Fe$_4$LaSi$_4$Ta [C2/m]
functional: GGA-PBE
mean distance from the Ta site to its 16 nearest neighbours: 3.010 Å

TaPtNi2Si4 [Pm]
functional: GGA-PBEsol
mean distance from the Ta site to its 16 nearest neighbours: 3.010 Å